Computed values

HSE run on KCaBi (space group P4/nmm) finished: calculated band gap = 1.48 eV
GGA-PBEsol run on Au2 Ca1 (space group I4/mmm), wavelength: 633, thickness: 10 finished: least plasma energy over polarisations = 4.37 eV, ratio of the second-greatest to the greatest of the three principal plasma energies = 0.75, width of the clear window above the lowest plasmon = 0.00 eV, reflectance at 633 nm = 68 %, plasmonic quality −ε1/ε2 at 633 nm = 0.35, lightness L* = 86
an optimally tuned hybrid with spin-orbit coupling run on Hg1 Li4 P2 (space group R-3m) finished: calculated band gap = 1.42 eV
r²SCAN run on Al1 Ca2 Nb1 O6 (space group P2_1/c) finished: volume = 11.1 Å³/atom